According to DSH, CaZn7S5Se3 [P3m1] has a calculated minimum direct band gap of 2.954 eV.